First-principles data

monoclinic SnTaS4 in P21/m, No. 11 was studied in GGA-PBEsol, where its density of states within about 0.4 eV of the Fermi energy equals 0.264 states/eV per atom.